{"formula": "Cs4Ni6BC27Te8", "sg": "Pm", "xc": "r²SCAN", "energy of formation [eV per atom]": -0.2}
{"formula": "hexagonal GaBa3N3", "sg": "P6_3/m", "xc": "r²SCAN", "density [g/cm³]": 5.43, "energy above competing phases [meV/atom]": -10, "cohesive energy [eV/atom]": 4.03}
{"formula": "rhombohedral ordered MgTe0.2Se0.6S0.2", "sg": "R-3m", "xc": "r²SCAN", "electronic permittivity by r2SCAN": 6.00}
{"formula": "monoclinic ordered CaGa1.75Al0.25O4", "sg": "P2_1", "xc": "HSE06", "calculated least direct gap [eV]": 5.02, "calculated band gap with spin-orbit coupling [eV]": 5.01}
{"formula": "AlAsSe3", "sg": "C2/m", "xc": "an optimally tuned hybrid with spin-orbit coupling", "calculated band gap [eV]": 2.9}
{"formula": "ZrP2", "sg": "Pnma", "case": "(111) surface", "xc": "r²SCAN", "work function [eV]": 4.3}
{"formula": "triclinic Cs2K2Ge3Ta2SiO15", "sg": "P1", "xc": "HSE06", "calculated band gap [eV]": 5.2}
{"formula": "tetragonal Sn2ZnBeAs4", "sg": "I-4", "case": "put: In, on: Sn, density: saturated, kelvin: 300, level: hse06-edges", "xc": "py-sc-fermi, on r2SCAN's energies with HSE06's band edges", "remark": "or more", "log10 of the dissolved acceptor atoms per cm³": 20.7}
{"formula": "BaSrZrNbO6", "sg": "R-3", "xc": "DD-r2SCANH with spin-orbit coupling", "excess of the least direct gap over the band gap by DD-r2SCANH [eV]": 0.30}
{"formula": "monoclinic ordered In0.25Ga0.75BO3", "sg": "C2/c", "xc": "G0W0@r2SCAN (with r2SCAN's spin-orbit coupling added)", "calculated least direct gap by G0W0 with spin-orbit coupling [eV]": 6.12, "calculated excess of the least direct gap over the band gap by G0W0 with spin-orbit coupling [eV]": 0.25}
{"formula": "OsIrSiP7", "sg": "P1", "xc": "r²SCAN", "bulk modulus [GPa]": 167}
{"formula": "rhombohedral TiCuS2", "sg": "R3m", "case": "(11-20) facet", "xc": "r²SCAN", "surface energy [J/m²]": 0.6}
{"formula": "triclinic Ti7AcBaRb31O32", "sg": "P1", "case": "(110) facet", "xc": "r²SCAN", "surface energy [J/m²]": 0.3}
{"formula": "LiTa2Ru3", "sg": "P4/mmm", "xc": "PBEsol", "volume [Å³ per atom]": 14}
{"formula": "rhombohedral Ag3LaSb2S6", "sg": "R3", "case": "(10-14) facet", "xc": "r2SCAN+rVV10", "surface energy [J/m²]": 0.4}
{"formula": "rhombohedral Mo2Ta2O11", "sg": "R-3m", "xc": "r2SCAN+rVV10", "calculated band gap [eV]": 3.1}